First-principles data

crystal & space group & case & method & remark & result \\
\hline
CaBi$_2$ZrO$_6$ & R3, no. 146 & - & PBEsol & - & volume 14.8 Å³/atom \\
MgZn3F8 & Immm & - & DD-RSH-CAM & - & calculated smallest direct gap 11.64 eV \\
Zn$_4$STe$_3$ & R3m, no. 160 & - & HSE06 & - & energy of formation -0.65 eV/atom \\
RuCuZnSn & F-43m, no. 216 & - & HSE06 & doubtful: differences from other cells or methods may come from unequal k-meshes, smearings or other settings; without LO-TO splitting & top optical phonon 189 cm-1 \\
C$_2$HgN$_2$S$_2$ & C2/m, no. 12 & at 1.5 GPa & rVV10 & - & lowest optical phonon at the zone centre (negative if imaginary) 34.26 cm⁻¹ \\
LiNbOsPb & F-43m, no. 216 & - & MS2 & - & mean electron mass 0.44 m_e \\
AgSnGaF$_6$ & P312, no. 149 & -1% biaxial strain in the (11-20) plane & r2SCAN & - & volume 15.1 Å³/atom \\
NbMoRuC & P-6m2 & - & HSEsol & - & volume 12.8 Å³/atom \\
AgCu2SbTe4 & I-42m & -0.75% biaxial strain in the (110) plane & PBEsol+D3 & - & density of states within about 0.2 eV of the Fermi level 0.270 states/eV per atom \\
V$_2$CuSi & P4/mmm, no. 123 & - & PBEsol & doubtful & mean Fermi velocity 3.687 10⁵ m/s; resistivity times mean free path, ρλ (along c) 13.07 10⁻¹⁶ Ω m² \\
HfW & P4/nmm, no. 129 & - & PBEsol & - & volume 18.2 Å³/atom \\
Ru$_2$PdSi$_2$ & P4/mbm, no. 127 & - & SevenNet-0 (machine-learned potential) & - & bulk modulus 200 GPa \\
SrRuTeO6 & P312 & -2.4% uniaxial strain along [0001], other dimensions held & MACE-MPA-0+D3(BJ) (machine-learned potential) & without LO-TO splitting & top optical phonon 614 cm-1 \\
Hf$_2$CSb & R-3m, no. 166 & - & PBEsol & - & volume 17.2 Å³/atom \\
Ti$_2$Si$_3$ & Fdd2, no. 43 & - & vdW-DF-cx & - & density of states within about 0.2 eV of the Fermi level 0.602 states/eV per atom \\
B$_3$As$_2$Sb & I-4m2, no. 119 & - & PBEsol on HSE06 bands with spin–orbit coupling & - & electron mobility at 300 K (mean over directions) 1092 cm²/(V s); electron mobility at 300 K (in the basal plane) 1495 cm²/(V s); electron mobility at 300 K (along c) 287.7 cm²/(V s); electron mobility at 300 K (in the strained plane, on average) 1495 cm²/(V s); electron mobility at 300 K (normal to the strained plane) 287.7 cm²/(V s); hole mobility at 300 K (mean over directions) 4663 cm²/(V s) \\